We ran MACE-MPA-0 (machine-learned potential) on Zn5STe4 (R3m) and found that its lowest optical phonon at the zone centre (negative if imaginary) is 29.81 cm⁻¹.